Relaxed structures from a DFT study of Mn at the coincidence interface of Rh(111) with Ti(0001)

They can include metastable forms and reference structures, such as a clean host or a free molecule. Learned potentials proposed many of the starting structures, and made any amorphous part.

A periodic cell (MnRh95Ti52, net moment 2.6 μB), relaxed in r2SCAN with the first 29 atoms held:
148
Lattice="10.749 0 0 -5.3745 9.3089 0 -5.3745 3.103 22.1486" pbc="T T T"
Ti -4.969 7.659 18.939
Ti -3.785 2.795 19.011
Ti -0.864 3.446 18.991
Ti 2.001 4.011 18.991
Ti 4.849 4.749 19.002
Ti -2.893 5.594 19.023
Ti 0.08 6.21 18.991
Ti 2.954 6.893 19.023
Ti -1.983 8.308 19.002
Ti 0.976 9.065 19.011
Ti -7.024 9.92 19.002
Ti -4.219 10.489 19.023
Ti -1.349 11.116 19.011
Rh 0.406 4.556 21.026
Rh -6.277 6.887 21.047
Rh -3.647 6.912 21.047
Rh -4.983 9.177 21.047
Rh -2.258 4.454 21.055
Rh -4.87 4.568 21.092
Rh 3.139 4.638 21.051
Rh -1.033 6.882 21.051
Rh 1.65 6.914 21.055
Rh -7.695 9.118 21.092
Rh -2.342 9.29 21.092
Rh -6.264 11.456 21.051
Rh -3.549 11.609 21.055
Rh 0.303 9.237 21.178
Rh -8.971 11.435 21.178
Rh -0.864 11.614 21.178
Rh 1.776 0.651 1.218
Rh 4.454 0.665 1.195
Rh 7.123 0.7 1.192
Rh 9.815 0.716 1.223
Rh 0.419 3.003 1.194
Rh 3.093 2.981 1.188
Rh 5.757 2.996 1.19
Rh 8.443 3.015 1.193
Rh -0.947 5.323 1.195
Rh 1.744 5.346 1.192
Rh 4.399 5.319 1.222
Rh 7.084 5.323 1.219
Rh -2.253 7.636 1.221
Rh 0.426 7.673 1.189
Rh 3.101 7.698 1.22
Rh 5.778 7.661 1.259
Rh -0.94 2.245 3.392
Rh 1.744 2.229 3.383
Rh 4.431 2.22 3.385
Rh 7.122 2.24 3.376
Rh 3.078 4.548 3.391
Rh 5.763 4.548 3.396
Rh -2.287 4.556 3.394
Rh 0.404 4.556 3.394
Rh -3.622 6.876 3.405
Rh -0.926 6.868 3.379
Rh 1.748 6.888 3.395
Rh 4.425 6.885 3.404
Rh -4.963 9.218 3.405
Rh -2.267 9.201 3.394
Rh 0.412 9.212 3.388
Rh 3.091 9.228 3.397
Rh 0.422 1.463 5.575
Rh 3.106 1.458 5.578
Rh 5.772 1.454 5.58
Rh 8.464 1.456 5.575
Rh -0.936 3.773 5.588
Rh 1.75 3.786 5.58
Rh 4.432 3.778 5.579
Rh 7.121 3.762 5.579
Rh -2.28 6.094 5.574
Rh 0.391 6.11 5.582
Rh 3.074 6.117 5.577
Rh 5.774 6.101 5.568
Rh -3.611 8.437 5.572
Rh -0.941 8.438 5.581
Rh 1.728 8.448 5.585
Rh 4.43 8.447 5.569
Rh -3.63 5.296 7.75
Rh 4.41 5.356 7.75
Rh -4.968 7.66 7.712
Rh 3.059 7.685 7.747
Rh -3.586 9.996 7.746
Rh -2.268 2.99 7.778
Rh 0.43 3.013 7.776
Rh 3.09 3.036 7.777
Rh 5.766 3.014 7.775
Rh -0.941 5.313 7.777
Rh 1.73 5.344 7.779
Rh -2.295 7.615 7.751
Rh 0.386 7.643 7.78
Rh -6.277 9.999 7.751
Mn -0.928 9.978 7.797
Rh 1.754 9.994 7.779
Rh -3.702 6.807 9.949
Rh 4.407 6.979 9.933
Rh -4.872 9.18 9.941
Rh 5.678 4.543 10.027
Rh -2.23 9.13 10.045
Rh 3.131 9.299 10.027
Rh -0.841 2.197 10.057
Rh 1.843 2.22 10.057
Rh 4.447 2.199 10.073
Rh 7.074 2.218 10.069
Rh -2.331 4.473 10.063
Rh 0.405 4.557 10.086
Rh 3.069 4.652 10.064
Rh -1.012 6.823 10.063
Rh 1.705 6.962 10.068
Rh 0.428 9.233 10.098
Ti -2.139 2.221 12.089
Ti 0.742 2.903 12.12
Ti 3.72 3.523 12.096
Ti -4.036 4.368 12.115
Ti -1.189 5.101 12.122
Ti 1.678 5.665 12.124
Ti 4.597 6.323 12.107
Ti -3.212 7.307 12.113
Ti -0.348 7.929 12.118
Ti 2.456 8.504 12.121
Ti -5.535 9.361 12.106
Ti -2.564 10.115 12.132
Ti 0.411 10.759 12.19
Ti -3.729 2.679 14.428
Ti -0.858 3.372 14.377
Ti 2.072 4.047 14.378
Ti 4.945 4.747 14.407
Ti -2.903 5.543 14.377
Ti 0.021 6.242 14.384
Ti 2.919 6.94 14.376
Ti -4.964 7.66 14.351
Ti -2.021 8.391 14.415
Ti 0.852 9.086 14.434
Ti -7.075 9.847 14.405
Ti -4.162 10.502 14.377
Ti -1.259 11.224 14.434
Ti 0.795 2.865 16.736
Ti 3.723 3.573 16.741
Ti -4.128 4.37 16.712
Ti -1.254 5.062 16.737
Ti 1.676 5.74 16.736
Ti -6.201 6.439 16.691
Ti -3.297 7.203 16.691
Ti -0.398 7.92 16.744
Ti 2.515 8.576 16.713
Ti -5.41 9.337 16.689
Ti -2.54 10.033 16.713
Ti -7.479 11.484 16.741
Ti 0.406 10.765 16.77

A periodic cell (MnRh95Ti52, net moment 3 μB), relaxed in r2SCAN with the first 29 atoms held:
148
Lattice="10.749 0 0 -5.3745 9.3089 0 -5.3745 3.103 22.1486" pbc="T T T"
Ti -4.969 7.659 18.939
Ti -3.785 2.795 19.011
Ti -0.864 3.446 18.991
Ti 2.001 4.011 18.991
Ti 4.849 4.749 19.002
Ti -2.893 5.594 19.023
Ti 0.08 6.21 18.991
Ti 2.954 6.893 19.023
Ti -1.983 8.308 19.002
Ti 0.976 9.065 19.011
Ti -7.024 9.92 19.002
Ti -4.219 10.489 19.023
Ti -1.349 11.116 19.011
Rh 0.406 4.556 21.026
Rh -6.277 6.887 21.047
Rh -3.647 6.912 21.047
Rh -4.983 9.177 21.047
Rh -2.258 4.454 21.055
Rh -4.87 4.568 21.092
Rh 3.139 4.638 21.051
Rh -1.033 6.882 21.051
Rh 1.65 6.914 21.055
Rh -7.695 9.118 21.092
Rh -2.342 9.29 21.092
Rh -6.264 11.456 21.051
Rh -3.549 11.609 21.055
Rh 0.303 9.237 21.178
Rh -8.971 11.435 21.178
Rh -0.864 11.614 21.178
Rh 1.773 0.648 1.219
Rh 4.451 0.661 1.192
Rh 7.12 0.698 1.193
Rh 9.811 0.714 1.222
Rh 0.414 3.002 1.192
Rh 3.089 2.977 1.188
Rh 5.755 2.991 1.191
Rh 8.44 3.013 1.19
Rh -0.95 5.318 1.191
Rh 1.739 5.343 1.192
Rh 4.395 5.316 1.221
Rh 7.083 5.318 1.221
Rh -2.255 7.63 1.222
Rh 0.422 7.669 1.19
Rh 3.097 7.695 1.22
Rh 5.775 7.657 1.258
Rh -0.944 2.239 3.389
Rh 1.744 2.221 3.393
Rh 4.426 2.215 3.382
Rh 7.112 2.23 3.386
Rh 3.071 4.545 3.388
Rh 5.759 4.544 3.39
Rh -2.293 4.551 3.391
Rh 0.399 4.553 3.391
Rh -3.629 6.868 3.399
Rh -0.931 6.871 3.392
Rh 1.743 6.882 3.393
Rh 4.419 6.881 3.403
Rh -4.97 9.214 3.4
Rh -2.274 9.196 3.392
Rh 0.408 9.206 3.388
Rh 3.087 9.223 3.395
Rh 5.77 1.447 5.578
Rh 8.463 1.449 5.578
Rh 0.412 1.456 5.574
Rh 3.097 1.454 5.574
Rh -0.948 3.772 5.57
Rh 1.744 3.783 5.579
Rh 4.432 3.779 5.56
Rh 7.115 3.759 5.578
Rh -2.294 6.084 5.576
Rh 0.388 6.101 5.585
Rh 3.07 6.11 5.578
Rh 5.765 6.091 5.566
Rh -3.626 8.417 5.554
Rh -0.95 8.426 5.579
Rh 1.727 8.438 5.58
Rh 4.425 8.438 5.569
Rh -4.983 7.642 7.711
Rh 3.051 7.678 7.748
Rh -3.6 9.978 7.744
Rh -2.268 2.985 7.78
Rh 0.408 3.017 7.775
Rh 3.09 3.023 7.761
Rh 5.756 2.999 7.775
Rh -3.642 5.282 7.753
Rh -0.954 5.302 7.778
Rh 1.718 5.338 7.782
Rh 4.395 5.345 7.754
Rh -2.305 7.61 7.752
Rh 0.371 7.641 7.783
Rh -6.282 9.992 7.752
Rh -0.947 9.965 7.782
Rh 1.745 9.993 7.784
Mn 1.829 2.206 9.845
Rh 4.381 6.966 9.949
Rh -4.889 9.161 9.927
Rh 5.655 4.524 10.024
Rh -3.721 6.79 9.956
Rh -2.25 9.128 10.028
Rh 3.124 9.31 10.021
Rh -0.8 2.188 10.088
Rh 4.405 2.193 10.087
Rh 7.061 2.222 10.085
Rh -2.324 4.457 10.073
Rh 0.393 4.557 10.093
Rh 3.041 4.619 10.082
Rh -1.03 6.809 10.081
Rh 1.683 6.958 10.066
Rh 0.397 9.243 10.074
Ti -2.126 2.23 12.094
Ti 3.752 3.527 12.126
Ti -4.017 4.386 12.101
Ti -1.175 5.111 12.139
Ti 1.708 5.683 12.126
Ti 4.633 6.344 12.117
Ti -3.195 7.326 12.107
Ti -0.321 7.935 12.104
Ti 2.491 8.509 12.112
Ti -5.492 9.409 12.113
Ti -2.515 10.117 12.14
Ti 0.751 2.945 12.153
Ti 0.441 10.768 12.189
Ti -3.719 2.693 14.431
Ti -0.848 3.375 14.39
Ti 2.084 4.066 14.389
Ti 4.967 4.759 14.414
Ti -2.899 5.556 14.377
Ti 0.042 6.257 14.384
Ti 2.937 6.95 14.381
Ti -4.944 7.682 14.354
Ti -2.006 8.393 14.415
Ti 0.87 9.094 14.431
Ti -7.061 9.858 14.405
Ti -4.139 10.524 14.375
Ti -1.238 11.221 14.444
Ti 0.802 2.869 16.742
Ti 3.728 3.577 16.742
Ti -4.12 4.373 16.713
Ti -1.249 5.069 16.737
Ti 1.683 5.745 16.738
Ti -6.193 6.444 16.691
Ti -3.291 7.204 16.694
Ti -0.392 7.926 16.742
Ti 2.522 8.58 16.712
Ti -5.404 9.345 16.688
Ti -2.54 10.033 16.714
Ti -7.476 11.486 16.743
Ti 0.415 10.766 16.77

A slab (MnRh95Ti52, net moment 13.4 μB), relaxed in r2SCAN with the first 29 atoms held:
148
Lattice="10.749 0 0 -5.3745 9.3089 0 0 0 32.92" pbc="T T F"
Ti 9.1 0.612 13.345
Ti -0.865 3.447 13.334
Ti 2.001 4.011 13.334
Ti 4.849 4.749 13.345
Ti 0.08 6.211 13.334
Ti 5.78 7.66 13.281
Ti -1.983 8.309 13.345
Ti 1.156 1.181 13.366
Ti 4.026 1.808 13.354
Ti 6.964 2.796 13.354
Ti -2.893 5.595 13.366
Ti 2.954 6.894 13.366
Ti 0.976 9.066 13.354
Rh -0.889 2.148 15.394
Rh 1.826 2.3 15.398
Rh -2.259 4.455 15.398
Rh 0.405 4.557 15.369
Rh 3.139 4.639 15.394
Rh 5.879 4.569 15.435
Rh -3.647 6.913 15.39
Rh -1.033 6.882 15.394
Rh 1.649 6.914 15.398
Rh 4.472 6.888 15.39
Rh 3.054 9.119 15.435
Rh -4.983 9.178 15.39
Rh -2.342 9.291 15.435
Rh 7.153 2.127 15.521
Rh 4.511 2.305 15.521
Rh 0.302 9.237 15.521
Ti -0.013 0.024 6.504
Ti 2.894 0.735 6.5
Ti 5.784 1.454 6.529
Ti 8.664 2.18 6.526
Ti 0.816 2.887 6.526
Ti 3.714 3.585 6.525
Ti 6.607 4.317 6.5
Ti -1.24 5.04 6.526
Ti 1.652 5.743 6.525
Ti 4.546 6.457 6.504
Ti -3.305 7.189 6.504
Ti -0.401 7.904 6.526
Ti 2.478 8.619 6.5
Ti 9.089 0.504 8.677
Ti 1.247 1.202 8.672
Ti 4.123 1.907 8.697
Ti 7.006 2.664 8.697
Ti -0.837 3.361 8.695
Ti 2.066 4.075 8.695
Ti 4.951 4.791 8.677
Ti -2.916 5.508 8.672
Ti -0.004 6.232 8.695
Ti 2.894 6.959 8.672
Ti 5.783 7.659 8.667
Ti -2.067 8.374 8.677
Ti 0.846 9.098 8.697
Ti 10.717 0.034 11.051
Ti 2.836 0.718 11.065
Ti 5.781 1.453 11.115
Ti 8.64 2.177 11.088
Ti 0.799 2.864 11.091
Ti 3.725 3.567 11.088
Ti 6.618 4.372 11.065
Ti -1.255 5.063 11.091
Ti 1.676 5.743 11.091
Ti 4.543 6.437 11.05
Ti -3.29 7.198 11.051
Ti -0.396 7.926 11.088
Ti 2.515 8.579 11.066
Rh 5.779 1.45 17.75
Rh 8.497 1.426 17.712
Rh 0.428 1.465 17.686
Rh 3.102 1.489 17.709
Rh 7.153 3.75 17.714
Rh -0.919 3.765 17.686
Rh 1.75 3.805 17.686
Rh 4.439 3.817 17.718
Rh -2.281 6.081 17.683
Rh 0.382 6.097 17.689
Rh 3.067 6.121 17.683
Rh 5.791 6.11 17.687
Rh -3.63 8.446 17.68
Rh -0.975 8.42 17.715
Rh 1.712 8.423 17.712
Rh 4.428 8.424 17.681
Rh 1.752 0.679 19.883
Rh 4.427 0.677 19.899
Rh 7.125 0.669 19.899
Rh 9.825 0.667 19.882
Rh 0.414 2.999 19.88
Rh 3.101 3.022 19.881
Rh 5.783 3.008 19.898
Rh 8.473 2.991 19.881
Rh -0.946 5.322 19.88
Rh 1.743 5.338 19.88
Rh 4.436 5.346 19.88
Rh 7.121 5.323 19.881
Rh -2.298 7.651 19.881
Rh 0.387 7.654 19.889
Rh 3.087 7.661 19.882
Rh 5.779 7.653 19.871
Rh -0.936 2.226 22.081
Rh 1.748 2.227 22.082
Rh 4.432 2.228 22.089
Rh 7.127 2.226 22.089
Rh 0.404 4.544 22.081
Rh -2.282 4.552 22.084
Rh 3.088 4.556 22.083
Rh 5.778 4.558 22.089
Rh -3.628 6.881 22.086
Rh -0.942 6.877 22.083
Rh 1.748 6.88 22.084
Rh 4.436 6.883 22.085
Rh -4.969 9.206 22.085
Rh -2.295 9.209 22.09
Rh 0.402 9.206 22.089
Rh 3.104 9.21 22.089
Mn 0.404 1.45 24.279
Rh 5.776 1.449 24.264
Rh 3.081 1.451 24.267
Rh 8.473 1.45 24.265
Rh -0.939 3.77 24.265
Rh 1.744 3.771 24.267
Rh 4.432 3.779 24.261
Rh 7.12 3.778 24.262
Rh -2.286 6.105 24.265
Rh 0.401 6.102 24.265
Rh 3.088 6.107 24.265
Rh 5.775 6.106 24.266
Rh -3.635 8.436 24.272
Rh -0.946 8.432 24.265
Rh 1.748 8.433 24.266
Rh 4.438 8.437 24.271
Rh 1.744 0.677 26.412
Rh 4.437 0.675 26.416
Rh 7.123 0.677 26.416
Rh 9.818 0.679 26.412
Rh 0.406 2.994 26.409
Rh 3.086 2.998 26.414
Rh 5.779 3.001 26.416
Rh 8.473 2.998 26.414
Rh -0.941 5.326 26.416
Rh 1.749 5.329 26.416
Rh 4.434 5.329 26.417
Rh 7.122 5.327 26.418
Rh -2.282 7.652 26.419
Rh 0.405 7.655 26.415
Rh 3.093 7.656 26.419
Rh 5.78 7.662 26.419

A slab (MnRh95Ti52, net moment 13.8 μB), relaxed in r2SCAN with the first 29 atoms held:
148
Lattice="10.749 0 0 -5.3745 9.3089 0 0 0 32.92" pbc="T T F"
Ti 9.1 0.612 13.345
Ti -0.865 3.447 13.334
Ti 2.001 4.011 13.334
Ti 4.849 4.749 13.345
Ti 0.08 6.211 13.334
Ti 5.78 7.66 13.281
Ti -1.983 8.309 13.345
Ti 1.156 1.181 13.366
Ti 4.026 1.808 13.354
Ti 6.964 2.796 13.354
Ti -2.893 5.595 13.366
Ti 2.954 6.894 13.366
Ti 0.976 9.066 13.354
Rh -0.889 2.148 15.394
Rh 1.826 2.3 15.398
Rh -2.259 4.455 15.398
Rh 0.405 4.557 15.369
Rh 3.139 4.639 15.394
Rh 5.879 4.569 15.435
Rh -3.647 6.913 15.39
Rh -1.033 6.882 15.394
Rh 1.649 6.914 15.398
Rh 4.472 6.888 15.39
Rh 3.054 9.119 15.435
Rh -4.983 9.178 15.39
Rh -2.342 9.291 15.435
Rh 7.153 2.127 15.521
Rh 4.511 2.305 15.521
Rh 0.302 9.237 15.521
Ti 10.729 0.024 6.503
Ti 2.887 0.735 6.499
Ti 5.777 1.453 6.527
Ti 8.657 2.18 6.524
Ti 0.809 2.887 6.525
Ti 3.708 3.585 6.525
Ti 6.6 4.317 6.499
Ti -1.246 5.039 6.524
Ti 1.646 5.743 6.524
Ti 4.54 6.457 6.503
Ti -3.312 7.189 6.503
Ti -0.408 7.904 6.524
Ti 2.471 8.618 6.498
Ti 9.084 0.504 8.676
Ti 1.242 1.202 8.671
Ti 4.118 1.906 8.696
Ti 7 2.664 8.695
Ti -0.843 3.361 8.694
Ti 2.061 4.075 8.694
Ti 4.946 4.792 8.676
Ti -2.921 5.508 8.671
Ti -0.009 6.232 8.694
Ti 2.889 6.959 8.671
Ti 5.777 7.659 8.666
Ti -2.072 8.373 8.676
Ti 0.841 9.098 8.695
Ti 10.714 0.035 11.051
Ti 2.833 0.719 11.065
Ti 5.778 1.454 11.114
Ti 8.636 2.177 11.088
Ti 0.796 2.864 11.091
Ti 3.723 3.567 11.089
Ti 6.615 4.372 11.065
Ti -1.258 5.063 11.091
Ti 1.674 5.743 11.09
Ti 4.541 6.438 11.051
Ti -3.292 7.198 11.051
Ti -0.398 7.926 11.088
Ti 2.514 8.579 11.064
Rh 8.5 1.429 17.714
Rh 0.43 1.467 17.681
Rh 3.104 1.491 17.711
Rh -0.917 3.767 17.688
Rh 1.753 3.805 17.688
Rh 4.444 3.821 17.714
Rh 7.153 3.753 17.711
Rh -2.28 6.082 17.681
Rh 0.385 6.098 17.688
Rh 3.071 6.122 17.681
Rh 5.794 6.109 17.683
Rh -3.629 8.447 17.683
Rh -0.973 8.421 17.714
Rh 1.714 8.425 17.711
Rh 4.432 8.426 17.683
Rh 5.782 1.454 17.76
Rh 1.755 0.681 19.879
Rh 4.429 0.678 19.904
Rh 7.129 0.67 19.904
Rh 9.829 0.669 19.878
Rh 0.417 3.004 19.877
Rh 3.099 3.023 19.885
Rh 5.786 3.012 19.904
Rh 8.481 2.992 19.886
Rh -0.943 5.325 19.877
Rh 1.747 5.341 19.877
Rh 7.126 5.328 19.879
Rh 4.438 5.351 19.878
Rh -2.296 7.651 19.878
Rh 0.39 7.655 19.885
Rh 3.091 7.662 19.879
Rh 5.782 7.66 19.884
Rh -0.931 2.228 22.081
Rh 1.751 2.229 22.081
Rh 4.436 2.233 22.089
Rh 7.13 2.23 22.09
Rh -2.28 4.558 22.081
Rh 0.408 4.557 22.075
Rh 3.095 4.562 22.081
Rh 5.782 4.557 22.072
Rh -3.626 6.885 22.089
Rh -0.939 6.881 22.081
Rh 1.753 6.884 22.081
Rh 4.441 6.886 22.089
Rh -4.966 9.208 22.09
Rh -2.279 9.211 22.072
Rh 0.406 9.207 22.089
Rh 3.095 9.212 22.072
Rh 0.408 1.445 24.267
Rh 3.094 1.448 24.259
Rh 8.47 1.447 24.257
Rh 5.781 1.454 24.268
Rh -0.939 3.78 24.26
Rh 1.753 3.781 24.261
Rh 4.442 3.786 24.258
Rh 7.118 3.785 24.258
Rh -2.29 6.112 24.267
Rh 0.406 6.111 24.261
Rh 3.101 6.115 24.267
Rh 5.781 6.124 24.291
Rh -3.637 8.428 24.291
Rh -0.944 8.438 24.258
Rh 1.756 8.439 24.259
Rh 4.451 8.429 24.291
Rh 1.757 0.699 26.418
Rh 4.434 0.672 26.417
Rh 7.137 0.675 26.416
Rh 9.816 0.702 26.417
Rh 0.411 3.005 26.416
Rh 3.1 3.005 26.423
Rh 5.784 3.015 26.417
Rh 8.47 3.004 26.422
Rh -0.934 5.331 26.416
Rh 1.754 5.335 26.417
Rh 4.421 5.321 26.418
Rh 7.145 5.319 26.418
Rh -2.256 7.648 26.417
Rh 0.41 7.662 26.422
Rh 3.079 7.653 26.418
Mn 5.785 7.66 26.585

A slab (MnRh96Ti52, net moment 14.2 μB), relaxed in r2SCAN with the first 29 atoms held:
149
Lattice="10.749 0 0 -5.3745 9.3089 0 0 0 32.92" pbc="T T F"
Ti 9.1 0.612 13.345
Ti -0.865 3.447 13.334
Ti 2.001 4.011 13.334
Ti 4.849 4.749 13.345
Ti 0.08 6.211 13.334
Ti 5.78 7.66 13.281
Ti -1.983 8.309 13.345
Ti 1.156 1.181 13.366
Ti 4.026 1.808 13.354
Ti 6.964 2.796 13.354
Ti -2.893 5.595 13.366
Ti 2.954 6.894 13.366
Ti 0.976 9.066 13.354
Rh -0.889 2.148 15.394
Rh 1.826 2.3 15.398
Rh -2.259 4.455 15.398
Rh 0.405 4.557 15.369
Rh 3.139 4.639 15.394
Rh 5.879 4.569 15.435
Rh -3.647 6.913 15.39
Rh -1.033 6.882 15.394
Rh 1.649 6.914 15.398
Rh 4.472 6.888 15.39
Rh 3.054 9.119 15.435
Rh -4.983 9.178 15.39
Rh -2.342 9.291 15.435
Rh 7.153 2.127 15.521
Rh 4.511 2.305 15.521
Rh 0.302 9.237 15.521
Mn 0.223 5.311 4.665
Ti -3.287 7.201 6.445
Ti 2.457 8.588 6.444
Ti 10.686 0.055 6.518
Ti 2.908 0.749 6.541
Ti 8.675 2.238 6.477
Ti 0.77 2.999 6.483
Ti 3.649 3.586 6.483
Ti 6.537 4.298 6.494
Ti 4.596 6.461 6.493
Ti -0.366 7.742 6.462
Ti 5.817 1.42 6.568
Ti -1.297 5.02 6.746
Ti 1.711 5.733 6.748
Ti 9.006 0.529 8.642
Ti 5.82 7.692 8.641
Ti -2.028 8.326 8.641
Ti 1.227 1.223 8.65
Ti 4.161 1.94 8.704
Ti 7.052 2.696 8.694
Ti 4.868 4.781 8.662
Ti -3.048 5.54 8.718
Ti 2.978 7.04 8.726
Ti 0.826 9.026 8.672
Ti -0.822 3.285 8.767
Ti 2.07 3.98 8.77
Ti -0.014 6.26 8.84
Ti 10.695 0.04 11.035
Ti 4.574 6.439 11.047
Ti -3.281 7.218 11.044
Ti 2.823 0.717 11.05
Ti 5.792 1.442 11.115
Ti 8.633 2.164 11.096
Ti 0.8 2.854 11.098
Ti 3.738 3.561 11.094
Ti 6.595 4.364 11.065
Ti -1.287 5.044 11.073
Ti 1.71 5.736 11.075
Ti -0.412 7.956 11.089
Ti 2.505 8.58 11.06
Rh 8.499 1.429 17.714
Rh 0.429 1.467 17.683
Rh 3.104 1.491 17.711
Rh 5.782 1.454 17.749
Rh -0.917 3.766 17.689
Rh 1.753 3.805 17.689
Rh 4.444 3.82 17.715
Rh 7.153 3.753 17.712
Rh -2.28 6.082 17.683
Rh 0.385 6.098 17.689
Rh 3.072 6.122 17.682
Rh 5.795 6.108 17.683
Rh -3.629 8.447 17.683
Rh -0.973 8.421 17.715
Rh 1.714 8.425 17.711
Rh 4.431 8.425 17.683
Rh 1.757 0.681 19.881
Rh 4.431 0.679 19.898
Rh 7.127 0.671 19.898
Rh 9.826 0.669 19.88
Rh 0.417 3.003 19.879
Rh 3.101 3.021 19.887
Rh 5.787 3.009 19.898
Rh 8.48 2.991 19.887
Rh -0.943 5.325 19.879
Rh 1.747 5.341 19.879
Rh 4.439 5.348 19.88
Rh 7.125 5.326 19.881
Rh -2.295 7.653 19.88
Rh 0.39 7.657 19.887
Rh 3.089 7.663 19.881
Rh 5.782 7.66 19.878
Rh -0.931 2.23 22.082
Rh 1.752 2.23 22.083
Rh 4.438 2.232 22.088
Rh 7.129 2.229 22.088
Rh -2.279 4.556 22.082
Rh 0.408 4.557 22.078
Rh 3.093 4.56 22.082
Rh 5.782 4.562 22.086
Rh -3.624 6.884 22.084
Rh -0.937 6.88 22.082
Rh 1.751 6.883 22.082
Rh 4.439 6.885 22.084
Rh -4.966 9.21 22.085
Rh -2.283 9.208 22.086
Rh 0.407 9.208 22.088
Rh 3.1 9.209 22.086
Rh 0.408 1.453 24.266
Rh 3.093 1.453 24.265
Rh 5.781 1.454 24.264
Rh 8.47 1.453 24.264
Rh -0.937 3.78 24.264
Rh 1.75 3.782 24.264
Rh 4.437 3.783 24.264
Rh 7.124 3.782 24.265
Rh -2.283 6.107 24.265
Rh 0.405 6.108 24.264
Rh 3.094 6.11 24.265
Rh 5.78 6.11 24.268
Rh -3.625 8.434 24.269
Rh -0.939 8.434 24.264
Rh 1.751 8.435 24.265
Rh 4.438 8.435 24.268
Rh 1.756 0.677 26.421
Rh 4.442 0.677 26.419
Rh 7.128 0.679 26.418
Rh 9.817 0.68 26.42
Rh 0.412 3.006 26.418
Rh 3.098 3.005 26.418
Rh 5.784 3.005 26.419
Rh 8.472 3.005 26.418
Rh -0.933 5.33 26.418
Rh 1.753 5.333 26.418
Rh 4.439 5.333 26.421
Rh 7.127 5.331 26.421
Rh -2.276 7.657 26.42
Rh 0.41 7.659 26.418
Rh 3.097 7.662 26.421
Rh 5.785 7.66 26.423
